{"compound": "parallel bilayer of boron phosphide in Ab Ab stacking", "system": "stacking listed bottom to top, anions in uppercase", "method": "HSE06-D3(BJ) on r2SCAN+rVV10 geometries", "remark": "not checked against measurements; sensitive to the layer spacing, which this method didn't relax", "energy relative to Ab Bc stacking [meV per unit cell]": 65.58}